At the r2SCAN level, a substitutional Ti impurity at the Si site paired with a H interstitial in β-trisilicon tetranitride (M_tot = 0 μ_B at q = -1, M_tot = 1 μ_B at q = -2) (remark: such barriers missed their lab check, and real ones can be far lower) shows a classical capture barrier from the configuration-coordinate curves (electron capture at charge -1) of 0.01 eV and a Marcus capture barrier (electron capture at charge -1) of 0.00 eV.
At the rev-vdW-DF2 level, an ordered monolayer of the amine C18H39N (R-NH2 → RNH2*, R = octadecyl) on bare RuAl(110) (3.99 molecules per nm², 1 per cell) (remark: not checked against measurements; r2SCAN+rVV10's magnetism here may be an artefact) shows a reaction energy per molecule (from the uncoated surface and the gas, negative if favourable) of -2.50 eV, a reaction energy per area (from the uncoated surface and the gas, negative if favourable) of -10.0 eV/nm² and a work function of the uncoated surface of 4.97 eV.